Computed values

r²SCAN+SOC predicts that Sc_Ta in monoclinic HfTaVSi₆ in P2 (1-in-4 replacement) has a density of states within about 0.4 eV of the Fermi level of 0.296 states/eV per atom. vdW-DF3-opt2 predicts that a sheet of HfZr2Se3Te3 has a density of states within about 0.4 eV of the Fermi level of 0.202 states/eV per atom.